r2SCAN meta-GGA run on trigonal Mo4S5Te3 (space group P3m1, trigonal), vanadium on the Mo site (site 4 of 4), site fraction 1/16 (remark: doubtful: the moment doesn't fit the electron count, so bands are partly filled on this k-mesh) finished: net spin moment of the cell = 0.732 μB, largest spin moment on one atom = 0.824 μB
HSE06 hybrid DFT run on zincblende CSn, Bi on the Sn site (BiSn), site fraction 1/16 (remark: doubtful) finished: net spin moment of the cell = 0.496 μB, largest spin moment on one atom = 0.019 μB